We ran revTPSS on orthorhombic Mo2V2Ge3Si5 (Amm2) (with the lattice vectors of Nb2Mo2Ge3Si5) and found that its DOS within ~0.4 eV of EF is 0.382 states/eV per atom.